DFT results

We ran DFT-HSE06 on tetragonal rubidium azide (RbN3) in No. 123 and found that its atomic volume is 20 Å³ per atom.
When Si3Ge3N8 in R-3m (on the lattice of Zr3Si3N8) is calculated with HISS+SOC, the calculated Eg^dir is 3.080 eV.